Relaxed structures from a DFT study of Ir on Ga's site in GaP (F-43m)

They can include metastable forms and reference structures, such as a clean host or a free molecule. Learned potentials proposed many of the starting structures, and made any amorphous part.

A periodic cell (Ga107IrP108, charge +2), relaxed in HSE06:
216
Lattice="0 0 16.3558 0 16.3559 0 -16.3559 0 0" pbc="T T T"
Ga -10.886 0 0.001
Ga -5.471 0 0
Ga -8.178 2.728 0
Ga -2.733 2.734 0.045
Ga -5.446 5.446 0.006
Ga 0 5.471 0
Ga -13.627 8.179 0
Ga -2.728 8.178 0
Ga -10.908 10.908 0.006
Ga 0.001 10.886 0.001
Ga -13.62 13.621 0.04
Ga -8.178 13.627 0
Ir -16.346 16.345 0.01
P -15.049 1.316 1.306
P -1.316 15.048 1.307
P -9.537 1.364 1.364
P -4.103 1.363 1.363
P -12.279 4.077 1.368
P -6.816 4.09 1.362
P -1.363 4.103 1.363
P -14.992 6.819 1.364
P -9.545 6.811 1.363
P -4.089 6.816 1.362
P -12.267 9.541 1.362
P -6.811 9.545 1.363
P -1.364 9.537 1.364
P -14.994 12.256 1.362
P -9.54 12.267 1.362
P -4.077 12.279 1.368
P -12.255 14.994 1.362
P -6.819 14.992 1.364
Ga -8.178 0 2.729
Ga -2.741 0.045 2.739
Ga -10.899 2.723 2.724
Ga -5.465 2.738 2.737
Ga -0.045 2.74 2.739
Ga -13.632 5.458 2.724
Ga -8.179 5.454 2.727
Ga -2.738 5.465 2.737
Ga -10.902 8.177 2.727
Ga -5.454 8.179 2.727
Ga 0 8.179 2.729
Ga -13.62 10.893 2.736
Ga -8.177 10.903 2.727
Ga -2.723 10.9 2.724
Ga -16.316 13.62 2.736
Ga -10.893 13.62 2.736
Ga -5.458 13.632 2.724
Ga -13.62 16.316 2.735
P -12.281 1.367 4.075
P -6.817 1.362 4.089
P -1.362 1.362 4.102
P -14.988 4.077 4.077
P -9.544 4.088 4.088
P -4.09 4.091 4.091
P -12.268 6.813 4.088
P -6.816 6.816 4.089
P -1.362 6.817 4.089
P -14.993 9.541 4.089
P -9.54 9.54 4.089
P -4.088 9.544 4.088
P -12.266 12.266 4.09
P -6.813 12.268 4.088
P -1.367 12.281 4.075
P -14.994 14.994 4.1
P -9.54 14.994 4.089
P -4.077 14.988 4.077
Ga -5.449 0.008 5.449
Ga -0.008 5.448 5.449
Ga -16.35 10.908 5.448
Ga -10.908 16.35 5.448
Ga 0.001 0 5.47
Ga -13.632 2.723 5.456
Ga -8.18 2.727 5.455
Ga -2.737 2.737 5.464
Ga -10.904 5.453 5.452
Ga -5.456 5.456 5.456
Ga -13.629 8.177 5.453
Ga -8.178 8.178 5.453
Ga -2.727 8.18 5.455
Ga -10.9 10.9 5.455
Ga -5.453 10.904 5.452
Ga -13.62 13.62 5.463
Ga -8.177 13.629 5.453
Ga -2.723 13.632 5.456
P -14.992 1.364 6.818
P -9.546 1.361 6.81
P -4.089 1.362 6.817
P -12.268 4.088 6.812
P -6.816 4.088 6.816
P -1.362 4.089 6.817
P -14.993 6.811 6.81
P -9.541 6.815 6.815
P -4.088 6.816 6.816
P -12.267 9.54 6.816
P -6.814 9.541 6.815
P -1.361 9.546 6.81
P -14.993 12.267 6.815
P -9.54 12.267 6.816
P -4.088 12.268 6.812
P -12.267 14.994 6.815
P -6.811 14.993 6.81
P -1.364 14.992 6.818
Ga -13.627 0 8.177
Ga -8.177 0.003 8.179
Ga -2.728 0 8.178
Ga -10.901 2.727 8.176
Ga -5.454 2.727 8.181
Ga 0 2.728 8.178
Ga -13.629 5.454 8.177
Ga -8.178 5.454 8.178
Ga -2.727 5.454 8.181
Ga -10.903 8.178 8.178
Ga -5.453 8.178 8.178
Ga -0.002 8.177 8.179
Ga -13.629 10.903 8.178
Ga -8.178 10.903 8.178
Ga -2.727 10.901 8.176
Ga -10.902 13.629 8.178
Ga -5.454 13.629 8.177
Ga 0 13.627 8.177
P -12.266 1.362 9.539
P -6.809 1.361 9.547
P -1.364 1.364 9.537
P -14.994 4.089 9.539
P -9.539 4.088 9.54
P -4.087 4.087 9.545
P -12.267 6.816 9.54
P -6.814 6.814 9.542
P -1.361 6.809 9.547
P -14.993 9.546 9.545
P -9.541 9.541 9.541
P -4.088 9.54 9.54
P -12.268 12.268 9.543
P -6.816 12.267 9.54
P -1.362 12.266 9.539
P -14.992 14.992 9.537
P -9.545 14.993 9.545
P -4.089 14.994 9.54
Ga -10.907 0.008 10.907
Ga 0 0 10.885
Ga -13.619 2.738 10.891
Ga -8.175 2.727 10.902
Ga -2.723 2.723 10.902
Ga -16.35 5.446 10.91
Ga -10.899 5.456 10.9
Ga -5.452 5.452 10.904
Ga -13.629 8.179 10.902
Ga -8.178 8.178 10.902
Ga -2.727 8.175 10.902
Ga -10.904 10.904 10.903
Ga -5.456 10.899 10.9
Ga -0.008 10.907 10.907
Ga -13.632 13.632 10.898
Ga -8.179 13.629 10.902
Ga -2.738 13.619 10.891
Ga -5.446 16.35 10.91
P -14.993 1.363 12.253
P -9.539 1.362 12.266
P -4.072 1.366 12.284
P -12.265 4.091 12.265
P -6.811 4.087 12.269
P -1.366 4.072 12.284
P -14.994 6.816 12.266
P -9.539 6.816 12.268
P -4.087 6.811 12.269
P -12.268 9.544 12.268
P -6.815 9.54 12.268
P -1.362 9.539 12.266
P -14.988 12.279 12.279
P -9.544 12.268 12.268
P -4.09 12.265 12.265
P -12.279 14.988 12.279
P -6.816 14.994 12.266
P -1.363 14.993 12.253
Ga -13.617 0.045 13.615
Ga -8.178 0 13.628
Ga -16.311 2.734 13.622
Ga -10.891 2.737 13.619
Ga -5.454 2.723 13.633
Ga -13.619 5.465 13.618
Ga -8.175 5.454 13.629
Ga -2.723 5.454 13.633
Ga -10.901 8.18 13.629
Ga -5.454 8.175 13.629
Ga 0 8.178 13.628
Ga -13.632 10.9 13.633
Ga -8.18 10.901 13.629
Ga -2.737 10.892 13.619
Ga -10.899 13.632 13.633
Ga -5.465 13.619 13.618
Ga -0.045 13.617 13.616
Ga -2.733 16.311 13.622
P -12.253 1.362 14.994
P -6.819 1.364 14.992
P -14.993 4.103 14.993
P -9.539 4.089 14.994
P -4.072 4.072 14.99
P -12.266 6.817 14.994
P -6.809 6.809 14.995
P -1.364 6.819 14.992
P -14.992 9.537 14.992
P -9.546 9.546 14.995
P -4.089 9.539 14.994
P -12.281 12.281 14.989
P -6.817 12.266 14.994
P -1.362 12.253 14.994
P -15.049 15.049 15.04
P -9.537 14.992 14.992
P -4.103 14.993 14.993
P -1.294 1.294 15.061
Ga -13.617 2.741 16.311
Ga -10.907 5.449 16.348
Ga -5.449 10.907 16.348
Ga -2.741 13.617 16.311
Ga -8.177 8.177 16.353

A periodic cell (Ga107IrP108, charge +1, net moment 1 μB), relaxed in HSE06:
216
Lattice="0 0 16.3558 0 16.3559 0 -16.3559 0 0" pbc="T T T"
Ga -8.178 2.726 0
Ga -2.751 2.751 0.007
Ga -5.458 5.458 0
Ga -13.628 8.176 0.001
Ga -8.18 8.18 -0.001
Ga -2.726 8.178 0
Ga -16.351 10.895 0.005
Ga -10.903 10.903 0.006
Ga -13.615 13.615 0.035
Ga -8.176 13.628 0.001
Ga -10.894 16.351 0.005
P -15.039 1.251 1.315
P -1.251 15.039 1.315
P -9.538 1.362 1.363
P -4.09 1.365 1.354
P -12.29 4.064 1.362
P -6.814 4.089 1.361
P -1.365 4.09 1.354
P -14.993 6.814 1.362
P -9.546 6.806 1.361
P -4.089 6.814 1.361
P -12.263 9.535 1.364
P -6.806 9.547 1.361
P -1.362 9.538 1.363
P -14.984 12.25 1.371
P -9.535 12.263 1.364
P -4.064 12.29 1.362
P -12.25 14.984 1.371
P -6.814 14.993 1.362
Ga -2.706 0.027 2.706
Ga -10.904 2.719 2.724
Ga -5.454 2.73 2.728
Ga -0.027 2.706 2.705
Ga -13.634 5.448 2.722
Ga -8.178 5.45 2.725
Ga -2.73 5.454 2.728
Ga -16.354 8.176 2.727
Ga -10.901 8.172 2.727
Ga -5.45 8.179 2.725
Ga -13.618 10.889 2.737
Ga -8.172 10.901 2.727
Ga -2.719 10.904 2.724
Ga -16.321 13.617 2.737
Ga -10.889 13.618 2.737
Ga -5.448 13.634 2.722
Ga -13.617 16.321 2.737
Ga -8.176 16.354 2.727
P -12.271 1.36 4.084
P -6.813 1.362 4.086
P -1.359 1.359 4.095
P -14.993 4.063 4.065
P -9.544 4.086 4.085
P -4.088 4.088 4.087
P -12.269 6.808 4.086
P -6.815 6.815 4.086
P -1.362 6.813 4.086
P -14.991 9.535 4.092
P -9.538 9.538 4.088
P -4.086 9.544 4.085
P -12.261 12.262 4.094
P -6.808 12.269 4.086
P -1.36 12.271 4.084
P -14.984 14.984 4.104
P -9.535 14.991 4.092
P -4.063 14.993 4.065
Ga -5.44 0.004 5.44
Ga -0.004 5.44 5.44
Ga -13.631 2.719 5.451
Ga -8.179 2.724 5.45
Ga -2.73 2.73 5.455
Ga -10.904 5.449 5.451
Ga -5.454 5.454 5.45
Ga -13.628 8.172 5.454
Ga -8.177 8.177 5.452
Ga -2.724 8.179 5.45
Ga -16.349 10.904 5.451
Ga -10.899 10.899 5.457
Ga -5.449 10.904 5.451
Ga -13.618 13.619 5.465
Ga -8.172 13.628 5.454
Ga -2.719 13.631 5.451
Ga -10.904 16.349 5.451
Ga -16.351 16.351 5.46
P -14.992 1.361 6.817
P -9.544 1.361 6.811
P -4.087 1.362 6.813
P -12.27 4.086 6.811
P -6.817 4.089 6.811
P -1.362 4.087 6.813
P -14.995 6.806 6.809
P -9.542 6.814 6.813
P -4.089 6.817 6.811
P -12.267 9.538 6.817
P -6.814 9.542 6.813
P -1.361 9.544 6.811
P -14.991 12.264 6.82
P -9.538 12.267 6.817
P -4.085 12.27 6.811
P -12.264 14.991 6.82
P -6.806 14.995 6.809
P -1.361 14.992 6.817
Ga -8.18 0 8.175
Ga -2.726 0 8.177
Ga -10.905 2.724 8.176
Ga -5.455 2.727 8.174
Ga 0 2.726 8.177
Ga -13.631 5.45 8.177
Ga -8.179 5.453 8.176
Ga -2.727 5.455 8.174
Ga -10.903 8.177 8.179
Ga -5.452 8.179 8.176
Ga 0 8.18 8.175
Ga -13.628 10.902 8.183
Ga -8.177 10.903 8.179
Ga -2.724 10.906 8.176
Ga -16.354 13.629 8.179
Ga -10.902 13.628 8.183
Ga -5.45 13.631 8.177
Ga -13.629 16.354 8.179
P -12.269 1.362 9.543
P -6.818 1.364 9.537
P -1.365 1.365 9.539
P -14.995 4.088 9.541
P -9.544 4.089 9.538
P -4.092 4.092 9.535
P -12.27 6.815 9.54
P -6.817 6.817 9.538
P -1.364 6.818 9.537
P -14.995 9.547 9.549
P -9.542 9.542 9.541
P -4.089 9.544 9.538
P -12.269 12.269 9.547
P -6.815 12.27 9.54
P -1.362 12.27 9.543
P -14.993 14.994 9.541
P -9.547 14.995 9.549
P -4.088 14.995 9.541
Ga -10.915 0.004 10.916
Ga -5.457 0 10.898
Ga -0.002 0.002 10.896
Ga -13.628 2.729 10.902
Ga -8.182 2.727 10.9
Ga -2.73 2.73 10.894
Ga -10.905 5.454 10.902
Ga -5.455 5.455 10.9
Ga 0 5.457 10.898
Ga -13.631 8.178 10.905
Ga -8.179 8.179 10.903
Ga -2.727 8.182 10.9
Ga -10.904 10.904 10.906
Ga -5.453 10.905 10.902
Ga -0.004 10.915 10.916
Ga -13.634 13.634 10.907
Ga -8.178 13.631 10.905
Ga -2.729 13.628 10.902
P -15.001 1.364 12.267
P -9.542 1.362 12.268
P -4.097 1.375 12.258
P -12.268 4.088 12.267
P -6.821 4.093 12.263
P -1.374 4.097 12.258
P -14.995 6.814 12.267
P -9.544 6.817 12.266
P -4.092 6.821 12.263
P -12.27 9.544 12.269
P -6.817 9.544 12.266
P -1.362 9.542 12.268
P -14.993 12.29 12.292
P -9.544 12.27 12.269
P -4.088 12.268 12.267
P -12.29 14.993 12.292
P -6.814 14.995 12.267
P -1.364 15.001 12.267
Ga -13.648 0.026 13.65
Ga -8.178 0 13.629
Ga -16.349 2.749 13.608
Ga -10.9 2.73 13.625
Ga -5.462 2.731 13.625
Ga -13.628 5.454 13.626
Ga -8.182 5.456 13.628
Ga -2.73 5.462 13.625
Ga -10.905 8.179 13.631
Ga -5.455 8.182 13.628
Ga 0 8.178 13.629
Ga -13.631 10.904 13.636
Ga -8.179 10.905 13.631
Ga -2.73 10.9 13.625
Ga -10.904 13.631 13.636
Ga -5.454 13.628 13.626
Ga -2.749 16.35 13.608
Ga -0.026 13.649 13.65
P -12.259 1.359 14.996
P -6.817 1.365 14.99
P -1.368 1.369 14.991
P -15.001 4.09 14.991
P -9.542 4.088 14.993
P -4.099 4.099 14.981
P -12.269 6.813 14.993
P -6.818 6.818 14.991
P -1.365 6.817 14.99
P -14.992 9.538 14.994
P -9.544 9.544 14.994
P -4.087 9.542 14.993
P -12.269 12.27 14.995
P -6.813 12.269 14.993
P -1.359 12.259 14.996
P -9.538 14.992 14.994
P -4.09 15.001 14.991
P -15.036 15.036 15.106
Ir -0.039 0.039 16.314
Ga -13.648 2.707 16.328
Ga -2.706 13.648 16.328
Ga -5.46 0.002 16.353
Ga -10.915 5.44 16.351
Ga -0.002 5.46 16.353
Ga -5.44 10.915 16.351

A periodic cell (Ga107IrP108, charge -1, net moment 1 μB), relaxed in HSE06:
216
Lattice="0 0 16.3558 0 16.3559 0 -16.3559 0 0" pbc="T T T"
Ga -5.455 0.005 0
Ga -13.632 2.723 0.01
Ga -8.18 2.727 0.002
Ga -10.904 5.452 0.001
Ga -5.485 5.485 0.004
Ga -0.005 5.455 0.001
Ga -13.629 8.175 0.002
Ga -8.179 8.18 0.003
Ga -2.726 8.18 0.002
Ga -16.35 10.901 0.003
Ga -10.875 10.875 0.006
Ga -5.452 10.904 0
Ga -13.543 13.543 0.008
Ga -8.175 13.629 0.002
Ga -2.723 13.632 0.009
Ga -10.901 16.35 0.003
P -15.046 1.286 1.205
P -1.286 15.046 1.203
P -9.539 1.362 1.367
P -4.104 1.379 1.357
P -12.262 4.094 1.366
P -6.82 4.093 1.367
P -1.379 4.104 1.357
P -14.994 6.816 1.367
P -9.54 6.815 1.366
P -4.093 6.82 1.367
P -12.261 9.533 1.368
P -6.815 9.54 1.366
P -1.362 9.539 1.367
P -14.973 12.245 1.364
P -9.533 12.261 1.368
P -4.094 12.262 1.366
P -12.245 14.973 1.365
P -6.816 14.994 1.366
Ga -13.664 0.016 2.64
Ga -16.337 2.677 2.628
Ga -0.015 13.665 2.64
Ga -2.677 16.338 2.628
Ga -8.177 0 2.731
Ga -10.909 2.723 2.728
Ga -5.458 2.724 2.731
Ga -13.632 5.446 2.727
Ga -8.182 5.449 2.731
Ga -2.724 5.458 2.731
Ga -10.905 8.172 2.732
Ga -5.449 8.182 2.731
Ga 0.001 8.177 2.731
Ga -13.629 10.892 2.736
Ga -8.171 10.905 2.732
Ga -2.723 10.909 2.728
Ga -10.892 13.629 2.735
Ga -5.446 13.632 2.727
P -1.355 1.355 4.039
P -14.997 14.997 4.042
P -12.288 1.351 4.061
P -6.817 1.363 4.098
P -15.005 4.06 4.053
P -9.544 4.085 4.094
P -4.088 4.088 4.089
P -12.271 6.811 4.095
P -6.814 6.815 4.091
P -1.363 6.817 4.098
P -14.993 9.535 4.101
P -9.541 9.541 4.092
P -4.085 9.544 4.094
P -12.265 12.265 4.091
P -6.81 12.271 4.095
P -1.351 12.288 4.06
P -9.535 14.993 4.101
P -4.06 15.005 4.053
Ga -10.922 0.003 5.44
Ga -13.638 2.716 5.432
Ga -2.709 2.709 5.423
Ga -16.353 5.43 5.436
Ga -0.003 10.922 5.44
Ga -13.644 13.644 5.427
Ga -2.716 13.638 5.432
Ga -16.354 16.354 5.414
Ga -5.429 16.353 5.435
Ga -8.184 2.722 5.459
Ga -10.91 5.445 5.456
Ga -5.45 5.45 5.452
Ga -13.633 8.17 5.461
Ga -8.177 8.178 5.453
Ga -2.722 8.184 5.459
Ga -10.905 10.905 5.455
Ga -5.445 10.91 5.456
Ga -8.17 13.633 5.461
P -14.999 1.356 6.803
P -9.555 1.359 6.815
P -4.075 1.361 6.807
P -12.278 4.077 6.81
P -6.815 4.087 6.816
P -1.361 4.075 6.807
P -14.998 6.799 6.815
P -9.543 6.813 6.815
P -4.087 6.815 6.816
P -12.269 9.541 6.819
P -6.813 9.543 6.815
P -1.359 9.555 6.815
P -14.994 12.279 6.809
P -9.541 12.269 6.819
P -4.077 12.278 6.809
P -12.279 14.994 6.809
P -6.799 14.998 6.814
P -1.356 14.999 6.803
Ga -13.642 -0.001 8.18
Ga -8.179 0 8.173
Ga -2.714 0 8.18
Ga -10.92 2.718 8.183
Ga -5.444 2.722 8.171
Ga 0 2.714 8.18
Ga -13.638 5.435 8.183
Ga -8.18 5.45 8.178
Ga -2.721 5.444 8.171
Ga -10.906 8.175 8.178
Ga -5.45 8.18 8.178
Ga 0 8.179 8.173
Ga -13.635 10.913 8.175
Ga -8.175 10.906 8.178
Ga -2.718 10.921 8.183
Ga -10.912 13.635 8.175
Ga -5.435 13.638 8.183
Ga 0.001 13.642 8.18
P -6.812 1.362 9.535
P -9.549 4.086 9.535
P -4.086 4.086 9.539
P -12.272 6.807 9.535
P -6.816 6.816 9.538
P -1.362 6.812 9.535
P -14.996 9.548 9.541
P -9.541 9.541 9.538
P -4.085 9.549 9.535
P -12.272 12.272 9.544
P -6.807 12.272 9.535
P -9.548 14.996 9.541
P -12.284 1.359 9.555
P -1.357 1.357 9.557
P -14.997 4.072 9.555
P -1.359 12.284 9.555
P -14.999 15 9.558
P -4.072 14.997 9.555
Ga -5.444 0.007 10.908
Ga -0.001 0.001 10.947
Ga -13.653 2.702 10.945
Ga -8.182 2.723 10.895
Ga -2.726 2.726 10.913
Ga -10.912 5.445 10.903
Ga -0.007 5.444 10.908
Ga -5.452 5.452 10.898
Ga -13.633 8.175 10.896
Ga -8.178 8.178 10.903
Ga -2.723 8.182 10.894
Ga -16.35 10.919 10.916
Ga -10.905 10.905 10.9
Ga -5.445 10.912 10.903
Ga -13.633 13.633 10.918
Ga -8.175 13.633 10.896
Ga -2.702 13.653 10.945
Ga -10.919 16.35 10.917
P -15.009 1.35 12.337
P -9.542 1.362 12.262
P -4.088 1.367 12.278
P -12.271 4.085 12.272
P -6.825 4.092 12.255
P -1.367 4.088 12.278
P -14.995 6.813 12.261
P -9.545 6.812 12.261
P -4.092 6.825 12.255
P -12.266 9.533 12.257
P -6.812 9.546 12.261
P -1.362 9.542 12.262
P -14.993 12.282 12.293
P -9.533 12.266 12.257
P -4.085 12.271 12.272
P -12.282 14.993 12.293
P -6.814 14.995 12.261
P -1.35 15.009 12.337
Ga -8.178 0 13.627
Ga -10.905 2.72 13.632
Ga -5.463 2.734 13.623
Ga -13.637 5.45 13.633
Ga -8.183 5.452 13.627
Ga -2.734 5.463 13.623
Ga -10.905 8.175 13.627
Ga -5.452 8.183 13.627
Ga 0 8.178 13.627
Ga -13.624 10.895 13.626
Ga -8.175 10.905 13.627
Ga -2.72 10.905 13.632
Ga -10.895 13.624 13.626
Ga -5.45 13.637 13.632
Ga -2.719 0.041 13.699
Ga -0.041 2.718 13.699
Ga -16.319 13.656 13.72
Ga -13.656 16.319 13.721
P -12.256 1.367 15.003
P -6.82 1.366 14.99
P -14.991 4.097 15.001
P -9.541 4.089 14.992
P -4.153 4.153 14.974
P -12.267 6.814 14.992
P -6.832 6.832 14.985
P -1.366 6.82 14.99
P -14.99 9.536 14.991
P -9.528 9.528 14.986
P -4.089 9.541 14.992
P -12.21 12.21 14.977
P -6.814 12.267 14.992
P -1.367 12.256 15.002
P -9.536 14.99 14.991
P -4.097 14.991 15.001
P -1.447 1.446 15.11
P -14.938 14.937 15.171
Ir -0.019 0.018 16.185
Ga -2.817 2.818 16.354

A periodic cell (Ga107IrP108, charge -1, net moment 3 μB), relaxed in HSE06:
216
Lattice="0 0 16.3558 0 16.3559 0 -16.3559 0 0" pbc="T T T"
Ga -10.915 0.001 -0.001
Ga -5.442 0.001 -0.001
Ir 0.001 -0.001 0.001
Ga -13.648 2.709 0.019
Ga -8.179 2.725 -0.001
Ga -0.001 5.443 -0.001
Ga -10.906 5.451 0.001
Ga -13.633 8.179 -0.001
Ga -2.725 8.179 -0.001
Ga -5.451 10.906 0.001
Ga -0.001 10.915 -0.001
Ga -8.179 13.633 -0.001
Ga -2.709 13.649 0.019
P -15.026 1.333 1.33
P -1.333 15.026 1.33
P -9.544 1.364 1.362
P -4.08 1.362 1.36
P -12.267 4.091 1.362
P -6.814 4.089 1.362
P -1.362 4.08 1.36
P -14.994 6.814 1.362
P -9.541 6.817 1.362
P -4.089 6.814 1.362
P -12.269 9.544 1.362
P -6.817 9.541 1.362
P -1.364 9.544 1.361
P -14.996 12.278 1.36
P -9.544 12.269 1.362
P -4.091 12.267 1.362
P -12.278 14.996 1.36
P -6.814 14.994 1.362
Ga -13.649 0.022 2.706
Ga -8.179 0.001 2.723
Ga -16.337 2.709 2.707
Ga -10.908 2.728 2.726
Ga -5.444 2.72 2.718
Ga -2.72 5.444 2.718
Ga -13.63 5.451 2.726
Ga -8.178 5.451 2.724
Ga -10.907 8.18 2.723
Ga -5.451 8.178 2.724
Ga -0.001 8.179 2.723
Ga -13.638 10.914 2.718
Ga -8.18 10.907 2.723
Ga -2.728 10.908 2.726
Ga -10.914 13.638 2.718
Ga -5.45 13.63 2.726
Ga -0.022 13.649 2.706
Ga -2.709 16.337 2.707
P -12.267 1.364 4.089
P -6.814 1.364 4.087
P -1.362 1.362 4.078
P -14.994 4.091 4.089
P -9.541 4.09 4.088
P -4.088 4.088 4.086
P -12.268 6.817 4.088
P -6.815 6.815 4.088
P -1.364 6.814 4.087
P -14.994 9.544 4.086
P -9.543 9.543 4.088
P -4.09 9.541 4.088
P -12.27 12.27 4.086
P -6.817 12.268 4.088
P -1.364 12.267 4.089
P -14.996 14.996 4.077
P -9.544 14.994 4.086
P -4.091 14.994 4.089
Ga -10.906 0.004 5.449
Ga -5.451 -0.001 5.45
Ga -0.001 0.001 5.441
Ga -13.63 2.728 5.448
Ga -8.178 2.726 5.45
Ga -2.72 2.72 5.443
Ga -5.45 5.45 5.448
Ga 0.001 5.451 5.45
Ga -13.632 8.18 5.449
Ga -8.179 8.179 5.45
Ga -2.726 8.178 5.45
Ga -10.908 10.908 5.448
Ga -0.004 10.906 5.449
Ga -13.638 13.638 5.442
Ga -8.18 13.632 5.449
Ga -2.728 13.63 5.448
Ga -10.905 5.452 5.45
Ga -5.452 10.905 5.45
P -14.994 1.364 6.812
P -9.541 1.364 6.815
P -4.088 1.364 6.812
P -12.267 4.09 6.815
P -6.815 4.09 6.814
P -1.364 4.089 6.812
P -14.994 6.817 6.815
P -9.542 6.816 6.814
P -4.089 6.815 6.814
P -12.268 9.543 6.813
P -6.816 9.542 6.814
P -1.364 9.541 6.815
P -14.994 12.269 6.812
P -9.543 12.268 6.813
P -4.09 12.268 6.815
P -12.269 14.994 6.812
P -6.817 14.994 6.815
P -1.364 14.994 6.812
Ga -13.633 0.001 8.177
Ga -8.179 0.002 8.177
Ga -2.725 0.001 8.177
Ga -10.906 2.726 8.178
Ga -5.451 2.726 8.176
Ga -0.001 2.725 8.177
Ga -13.632 5.451 8.178
Ga -8.179 5.452 8.177
Ga -2.725 5.451 8.176
Ga -10.906 8.179 8.177
Ga -5.452 8.179 8.177
Ga -0.002 8.179 8.177
Ga -13.632 10.907 8.175
Ga -8.179 10.906 8.177
Ga -2.726 10.906 8.178
Ga -10.907 13.632 8.175
Ga -5.451 13.632 8.178
Ga -0.001 13.633 8.177
P -12.269 1.364 9.541
P -6.816 1.364 9.54
P -1.363 1.363 9.542
P -14.994 4.089 9.542
P -9.542 4.09 9.541
P -4.09 4.09 9.539
P -12.268 6.815 9.541
P -6.816 6.816 9.54
P -1.364 6.816 9.54
P -14.994 9.541 9.539
P -9.542 9.542 9.54
P -4.089 9.542 9.541
P -12.268 12.268 9.538
P -6.815 12.268 9.541
P -1.364 12.269 9.541
P -14.994 14.994 9.542
P -9.541 14.994 9.539
P -4.089 14.994 9.542
Ga -10.906 -0.001 10.904
Ga -5.451 0.004 10.905
Ga -0.001 0.001 10.913
Ga -13.638 2.72 10.911
Ga -8.179 2.726 10.905
Ga -2.727 2.727 10.907
Ga -10.907 5.45 10.906
Ga -5.452 5.452 10.904
Ga -0.004 5.451 10.905
Ga -13.632 8.178 10.905
Ga -8.179 8.179 10.904
Ga -2.725 8.179 10.905
Ga -10.905 10.905 10.903
Ga -5.45 10.907 10.906
Ga 0.001 10.906 10.904
Ga -13.63 13.63 10.905
Ga -8.178 13.632 10.905
Ga -2.72 13.638 10.911
P -14.996 1.362 12.276
P -9.543 1.364 12.267
P -4.09 1.363 12.266
P -12.27 4.088 12.268
P -6.816 4.09 12.266
P -1.363 4.09 12.266
P -14.994 6.814 12.267
P -9.542 6.815 12.266
P -4.09 6.816 12.266
P -12.267 9.541 12.266
P -6.815 9.542 12.266
P -1.364 9.543 12.267
P -14.994 12.267 12.264
P -9.541 12.268 12.266
P -4.088 12.27 12.268
P -12.267 14.994 12.264
P -6.814 14.994 12.267
P -1.362 14.996 12.276
Ga -8.179 0.001 13.631
Ga -2.707 0.021 13.649
Ga -10.913 2.72 13.636
Ga -5.449 2.727 13.629
Ga -0.021 2.707 13.649
Ga -13.638 5.444 13.636
Ga -2.727 5.449 13.629
Ga -8.179 5.451 13.63
Ga -10.906 8.178 13.63
Ga -5.451 8.179 13.63
Ga -0.001 8.179 13.631
Ga -13.63 10.908 13.628
Ga -8.178 10.906 13.63
Ga -2.72 10.913 13.636
Ga -16.337 13.649 13.647
Ga -10.908 13.63 13.628
Ga -5.444 13.638 13.636
Ga -13.648 16.337 13.647
P -1.329 1.329 15.027
P -12.277 1.362 14.994
P -6.814 1.363 14.993
P -14.996 4.08 14.994
P -9.543 4.089 14.992
P -4.09 4.09 14.993
P -12.269 6.814 14.992
P -6.816 6.816 14.992
P -1.363 6.814 14.993
P -14.994 9.544 14.992
P -9.541 9.541 14.992
P -4.088 9.543 14.992
P -12.267 12.267 14.992
P -6.814 12.269 14.992
P -1.362 12.278 14.994
P -15.026 15.026 15.023
P -9.544 14.994 14.992
P -4.08 14.996 14.994
Ga -2.707 2.707 16.335
Ga -13.649 13.649 16.334
Ga -5.451 5.451 16.352
Ga -8.179 8.179 16.354
Ga -10.906 10.906 16.352
